When trigonal ReAcCaO₆ (P312) is calculated with r²SCAN, the O NQCC (absolute value) is 1.18 MHz and the position of the highest-frequency peak in the oxygen NQR spectrum is 0.350 MHz.

When tetragonal GaMg (P4/mmm) is calculated with r²SCAN, the Ga NQCC (absolute value) is 14.0 MHz and the position of the highest-frequency peak in the gallium NQR spectrum is 7.00 MHz.

When orthorhombic Pt₂RuNbTa₂ (Pmma) is calculated with r²SCAN, the Nb NQCC (absolute value) is 29.4 MHz, the position of the highest-frequency peak in the niobium NQR spectrum is 4.91 MHz, the electric field gradient (EFG) V_zz at ruthenium nuclei is -6.21 ×10²¹ V/m², the η_Q(Ru) is 0.16, the Ru NQCC (absolute value) is 69.0 MHz and the position of the highest-frequency peak in the ruthenium NQR spectrum is 20.6 MHz.

When orthorhombic Na₂TbMoO₈P (Ibca) is calculated with r²SCAN, the Mo NQCC (absolute value) is 2.79 MHz, the position of the highest-frequency peak in the molybdenum NQR spectrum is 0.791 MHz, the electric field gradient (EFG) V_zz at phosphorus nuclei is 1.36 ×10²¹ V/m² and the η_Q(P) is 0.12.

We ran r²SCAN on orthorhombic CrInMgS₄ (Imma) and found that its In NQCC (absolute value) is 67.5 MHz, its position of the highest-frequency peak in the indium NQR spectrum is 11.1 MHz, its electric field gradient (EFG) V_zz at chromium nuclei is -0.91 ×10²¹ V/m², its η_Q(Cr) is 0.75, its Cr NQCC (absolute value) is 3.30 MHz and its position of the highest-frequency peak in the chromium NQR spectrum is 1.80 MHz.

We ran r²SCAN+rVV10 on trigonal HfGaRbBr₆ (P3̄1c) and found that its Ga NQCC (absolute value) is 3.28 MHz, its position of the highest-frequency peak in the gallium NQR spectrum is 1.64 MHz, its electric field gradient (EFG) V_zz at hafnium nuclei is -0.51 ×10²¹ V/m², its η_Q(Hf) is 0.00, its Hf NQCC (absolute value) is 41.9 MHz and its position of the highest-frequency peak in the hafnium NQR spectrum is 8.98 MHz.

We ran r²SCAN on tetragonal InMnNi₂ (I4/mmm) and found that its Mn NQCC (absolute value) is 0.604 MHz, its position of the highest-frequency peak in the manganese NQR spectrum is 0.181 MHz, its electric field gradient (EFG) V_zz at indium nuclei is 0.92 ×10²¹ V/m², its η_Q(In) is 0.00, its In NQCC (absolute value) is 17.1 MHz and its position of the highest-frequency peak in the indium NQR spectrum is 2.85 MHz.

When orthorhombic SnZnMgSc (Pmmm) is calculated with r²SCAN, the Mg NQCC (absolute value) is 3.64 MHz, the position of the highest-frequency peak in the magnesium NQR spectrum is 0.997 MHz, the electric field gradient (EFG) V_zz at zinc nuclei is -3.69 ×10²¹ V/m², the η_Q(Zn) is 0.74, the Zn NQCC (absolute value) is 10.9 MHz and the position of the highest-frequency peak in the zinc NQR spectrum is 3.01 MHz.

When La6CoRuSn2 (I4/mmm) is calculated with r²SCAN, the Ru NQCC (absolute value) is 14.8 MHz, the position of the highest-frequency peak in the ruthenium NQR spectrum is 4.45 MHz, the electric field gradient (EFG) V_zz at tin nuclei is -0.62 ×10²¹ V/m² and the η_Q(Sn) is 0.00.

When monoclinic CrKP₂O₅S₂ (C2) is calculated with r²SCAN, the S NQCC (absolute value) is 26.5 MHz and the position of the highest-frequency peak in the sulfur NQR spectrum is 14.2 MHz.

We ran r²SCAN on orthorhombic Ir₃Sr₂Sb₄ (Fmmm) and found that its Sb NQCC (absolute value) is 298 MHz and its position of the highest-frequency peak in the antimony NQR spectrum is 89.1 MHz.

We ran r²SCAN+rVV10 on KBaTaS4 (P21/m) and found that its Ba NQCC (absolute value) is 33.3 MHz, its position of the highest-frequency peak in the barium NQR spectrum is 18.5 MHz, its electric field gradient (EFG) V_zz at tantalum nuclei is -10.4 ×10²¹ V/m², its η_Q(Ta) is 0.28, its Ta NQCC (absolute value) is 800 MHz and its position of the highest-frequency peak in the tantalum NQR spectrum is 170 MHz.